splitting of adsorbed H2 into 2 hydrogen adatoms on the (111) surface of rhodium precovered with 2.5 ethylcyclopentadienyl ligands per square nanometer, 1.57 nm² cell by optB88-vdW//rev-vdW-DF2 (remark: not checked against measurements; an adsorbed state may be short-lived; it may split as it lands) => reaction energy (each species adsorbed separately) -0.61 eV
(0001) surface of GaN, three quarters of its topmost gallium atoms capped by NH2 and the remainder by NH3, after exchanging 5.7 NH2 per square nanometer for fluorine, 1.05 nm² cell by HSE06//r2SCAN+rVV10 (remark: the polar slab has an unscreened field) => shift of the vacuum level from the unmodified surface (against the potential deep in the slab) 1.09 eV
Si(001)-(2×1):H with a single Ge atom directly beneath the reaction site, reaction SiCl2(g) + H* → SiHCl2* (insertion in a surface bond) at a surface Si atom, 2.36 nm² cell by rev-vdW-DF2//r2SCAN+rVV10 (remark: not checked against measurements) => activation barrier (from the adsorbed state) 0.65 eV, transition-state energy (relative to the separated reactants) 0.09 eV, reverse barrier 1.81 eV, overall barrier (largest rise from any state to a later one) 0.65 eV
isolated slab with 8 metal-atom layers built from bulk ferroelectric Pca21 Hf0.5Zr0.5O2 in the (111) orientation, polar axis c, Hf and Zr in alternate planes, with 1 × (F⁻ added on the positive face and O replaced by F on the negative face) per 45 Å² cell by r2SCAN+rVV10 (remark: not checked against measurements) => mean bond length of O bound to 4 cations (at the polarization's positive face) 2.18 Å, mean Bader charge of O bound to 4 cations (at the polarization's positive face) -1.35 e
amorphous HfO2 film surface with an areal OH density of 6.7/nm², reaction Hf(NMe2)4 → HfC8H24N4(H)* (in which the surface's O-H bond parts, with what it took from the surface in brackets; Hf(NMe2)4 = tetrakis(dimethylamido)hafnium) at a full inhibitor layer of pivalic acid (bound by tBuCOOH + OH* → C5H9O2* + H2O; 3.3 per nm²), 1.19 nm² cell by HSE06-D3(BJ)//r2SCAN+rVV10 (remark: not checked against measurements; a product has no bond to the surface, and might desorb; one patch of a glass that a learned potential made) => reaction energy (from the separated reactants to the adsorbed products) 0.61 eV
amorphous InGaZnO4, Zn atom (bonded to 4 O; 3.48 Å from the defect) at an O vacancy holding one H (charge -1; as H on metal; the missing O was bonded to 1 In and 3 Zn; nearest metals Zn at 1.7 Å, Zn at 1.9 Å, Zn at 2.6 Å, In at 3.1 Å and Ga at 3.3 Å) by LAK on r2SCAN geometries (remark: such values missed their lab check; a learned potential made the glass; metals trap two of the electrons, and in HSE06 such forms are almost never as stable as charge +1) => quadrupole coupling C_Q of ⁶⁷Zn 20.4 MHz
HI(a) → H(a) + I(a) dissociation step on the Al/Sc-terminated Al3Sc(111) facet by harmonic transition-state theory on r2SCAN+rVV10//rev-vdW-DF2 (remark: the same calculation in rev-vdW-DF2 missed its lab check on barriers; the saddle is mainly another motion than the bond's breaking) => log10 of the forward rate constant in s⁻¹ (200 °C) 12.2, log10 of the forward rate constant in s⁻¹ (300 °C) 12.4, log10 of the forward rate constant in s⁻¹ (400 °C) 12.5, log10 of the backward rate constant in s⁻¹ (300 °C, per site at unit coverages) -4.2, log10 of the reaction probability per collision from the gas (300 °C) 0.0
hexagonal palladium silicide (Pd2Si) (P-62m), interstitial F (F_i) diffusion, at the highest saddle for diffusion in three dimensions, F next to 1 Si by r2SCAN meta-GGA => shortest F-Si distance 1.67 Å, distance of F from the nearest ideal Si site 1.37 Å, length of F's hop 3.03 Å